Computed values

Crystal  Symmetry  Case  Theory  Remark  Result
In-Ga-O in the amorphous phase (In:Ga at. ratio 3:1)  -  O atom (bonded to 4 In; 2.58 Å from the defect) at interstitial H (charge -1; as a hydroxyl; nearest metals In at 2.5 Å, In at 2.7 Å, In at 2.7 Å, In at 2.7 Å and In at 2.8 Å)  r2SCAN  such values missed their lab check; a learned potential made the glass; it may ionize in a larger cell; metals trap two of the electrons, and in HSE06 such forms are almost never as stable as charge +1  ¹⁷O quadrupole coupling constant (C_Q) 3.16 MHz; η (EFG) 0.62
clean β-Si3N4(0001) surface  -  etch step CF4(g) → CF2 (on 1 N) + 2 F (each on 1 Si) (CF4 breaking its C-F bond), surface area of 1.50 nm² per cell  HSE06-D3(BJ)//r²SCAN+rVV10  not checked against measurements; the surface is metastable, as it has a lower form  activation barrier relative to the adsorbed state 0.95 eV; transition state energy with respect to the separated reactants 0.68 eV; activation barrier in the reverse direction 5.35 eV; overall barrier height, max(Ej − Ei) for state j after state i 0.95 eV
gaseous RuO2  -  -  ωB97M-V//PBE0-D3(BJ)  -  S–T gap (positive when the singlet is lower) 63.1 kJ/mol
Si(111), with one H on each top Si atom  -  band of the antisymmetric C-H stretch of CH3 bonded to N (6 modes per cell) at the reacting site after the step Si-H* + Hf(NEtMe)4 → Si-Hf(NEtMe)3* + HNEtMe, 1.2 nm² cell  PBEsol  not checked against measurements; the product may have lower forms; rough, from few k-points  IIR per cell (in-plane, x + y) 190 km/mol
HfO2  Pca21  Si-for-Hf substitution, charge -1, spin 1/2, about C1 symmetry, nucleus: O with 3 Hf at 2.07 to 2.19 Å, 2.55 Å from the atom with the most spin  r²SCAN on HSE06 geometries  the electron may be partly the host's own  oxygen-17 quadrupole coupling constant (QCC) 1.38 MHz; net spin within the atom's Voronoi cell 0.034 electrons
zinc-blende Si0.5Ge0.5  F-43m  Pd-for-Si substitution, ordered compound, not a random alloy, M_tot(q = 0) = 0 μB, M_tot(q = -1) = 1 μB  HISS  the same atoms are lower as another defect; the spin is unsure; such values missed their lab check  classical (Franck-Condon) emission energy for radiative electron capture at charge 0 0.34 eV; E_opt (vertical), electron photoionization to the conduction band from charge -1 0.68 eV; vertical transition energy for radiative hole capture, initial charge state -1 0.67 eV; vertical excitation energy from the VBM to the defect level, initial charge state 0 1.01 eV
aqueous-phase scission of the silicon–germanium bond in SiH(GeH3)(OH)-GeH3 (a molecular model for SiGe) by the HF2⁻ ion  -  3 added explicit waters, c(etchant) = 1 mol/L, along the associative path  LC-ωPBE-D3(BJ)/SMD//B3LYP-D4  this method missed its lab check  relative free energy ΔG of the bond-cleaved intermediate Int3 bearing a new group on the centre at 25 °C (separated reactants taken as zero) 60.9 kJ/mol; G(product complex) − G(separated reactants) at 25 °C -75.5 kJ/mol
free pair of neutral sulfur and arsenic atoms  -  unrestricted formalism, lowest electronic state obtained  scalar-relativistic r²SCAN  -  ⟨S²⟩ at 1.8 Å 0.76; ⟨S²⟩ at 2 Å 0.76
Ta  Im-3m  Cl in an interstitial position, most stable position, Cl coordination: 6 Ta  r2SCAN  -  nearest Cl–Ta separation 2.23 Å; distance from Cl to the nearest ideal Ta lattice site 1.65 Å
electron-induced loss of a singly charged fluorine cation from gas-phase CF3OCHF2 leaving neutral CF3OCHF and 2 free electrons  -  parent molecule: difluoromethyl trifluoromethyl ether  r²SCAN-D4//ωB97X-D3(BJ)  -  0 K thermochemical limit for the reaction 22.64 eV
the reaction SiClOH* → SiOH* + Cl* on Mo/Si-terminated tetragonal MoSi2(110)  -  -  r²SCAN+rVV10//rev-vdW-DF2  the same calculation in rev-vdW-DF2 missed its lab check; the top lies below the separated reactants or products  forward activation barrier from the adsorbed reactant -0.08 eV
reaction Ni(cyclo[C(CHCH3)CHCHCHCH])* → Ni* + cyclo[C(CHCH3)CHCHCHCH]* on Ni-terminated δ-Ni2Si(100) (axes b < a < c)  -  -  harmonic transition-state theory on optB88-vdW//rev-vdW-DF2  the same calculation in rev-vdW-DF2 missed its lab check on barriers  log₁₀ of the forward rate constant kf (s⁻¹) at 200 °C 3.7; log₁₀ of the forward rate constant kf (s⁻¹) at 300 °C 5.4; log₁₀ of the forward rate constant kf (s⁻¹) at 400 °C 6.6; lg(k_rev/s⁻¹) at 300 °C, site-normalised, unit coverages 9.4
clean m-ZrO2(-111)  -  F atom (in F5W; bonded to W, and to Zr of the surface; F-W 2.08 Å, F-surface Zr 2.14 Å) of reacted WF6 (split into F5W (on O and Zr) and F (on Zr)), θ = 0.75 nm⁻²  HSE06 ΔSCF on r²SCAN+rVV10 geometries  its lab check passed, but had no case like this; other products may be lower  F 1s BE (vs. E_vac of the adsorbate-free surface, one-point calibration to experiment) 689.99 eV
monoclinic (P21/c) Hf0.5Zr0.5O2 with Sn on 6.25% of the cation sites  -  stress-free, one quasi-random Hf15Zr15Sn2O64 cell  HSE06  not checked against measurements  average high-frequency dielectric constant ε∞ 4.38
an interstitial O2 molecule in amorphous In-Ga-Zn oxide (In:Ga:Zn = 1:1:2)  -  charge 0, as a triplet O2 molecule, with O bonded to no metal, and O bonded to no metal  r2SCAN  a learned potential made the glass  oxygen–oxygen bond length 1.207 Å; highest harmonic vibrational frequency of the defect atoms (host fixed) 1554 cm-1; average Bader charge of those O atoms -0.07 e
Nb substituting for Ti in free-standing monolayer TiS3  -  -  HSE06  -  most stable charge state for EF at midgap 0.00 e; highest accessible stable charge state q 1 e; lowest thermodynamically stable charge state 0.00 e